Simulation summary

NiCr2TiO6 (R3), at 600 K by r²SCAN+U => frequency at which the normalised accumulated lattice thermal conductivity reaches 50% 91 cm-1, frequency at which the normalised accumulated lattice thermal conductivity reaches 90% 224 cm-1
V₅S₈ (C2/m), for T = 600 K by r²SCAN => frequency at which the normalised accumulated lattice thermal conductivity reaches 50% 68 cm-1, frequency at which the normalised accumulated lattice thermal conductivity reaches 90% 131 cm-1
BaMg₂Sb₂ (I4/mmm), for T = 600 K by r²SCAN+rVV10 => frequency at which the normalised accumulated lattice thermal conductivity reaches 50% 55 cm-1, frequency at which the normalised accumulated lattice thermal conductivity reaches 90% 249 cm-1
YBiTe3 (R3m), at 300 K by r²SCAN+rVV10 => frequency at which the normalised accumulated lattice thermal conductivity reaches 50% 30 cm-1, frequency at which the normalised accumulated lattice thermal conductivity reaches 90% 69 cm-1
BaSc₂F₈ (C2/m), for T = 300 K by r²SCAN => frequency at which the normalised accumulated lattice thermal conductivity reaches 50% 75 cm-1, frequency at which the normalised accumulated lattice thermal conductivity reaches 90% 268 cm-1
ZrTi₂O₆ (Cm), for T = 300 K by r²SCAN => frequency at which the normalised accumulated lattice thermal conductivity reaches 50% 78 cm-1, frequency at which the normalised accumulated lattice thermal conductivity reaches 90% 410 cm-1
EuIBr (Pnma), for T = 600 K by r²SCAN+rVV10 => frequency at which the normalised accumulated lattice thermal conductivity reaches 50% 35 cm-1, frequency at which the normalised accumulated lattice thermal conductivity reaches 90% 73 cm-1
Ba₂InSbO (P2₁/m), for T = 300 K by r²SCAN+rVV10 => frequency at which the normalised accumulated lattice thermal conductivity reaches 50% 35 cm-1, frequency at which the normalised accumulated lattice thermal conductivity reaches 90% 92 cm-1
GaO (Immm), for T = 300 K by r²SCAN => frequency at which the normalised accumulated lattice thermal conductivity reaches 50% 57 cm-1, frequency at which the normalised accumulated lattice thermal conductivity reaches 90% 217 cm-1
BaSrMnO₄ (I4mm), for T = 600 K by r²SCAN+U => frequency at which the normalised accumulated lattice thermal conductivity reaches 50% 66 cm-1, frequency at which the normalised accumulated lattice thermal conductivity reaches 90% 302 cm-1
Ta2GaC MAX phase (P63/mmc), at 600 K by r²SCAN => frequency at which the normalised accumulated lattice thermal conductivity reaches 50% 96 cm-1, frequency at which the normalised accumulated lattice thermal conductivity reaches 90% 162 cm-1
AgGaO₂ (Pna2₁), for T = 300 K by r²SCAN => frequency at which the normalised accumulated lattice thermal conductivity reaches 50% 51 cm-1, frequency at which the normalised accumulated lattice thermal conductivity reaches 90% 235 cm-1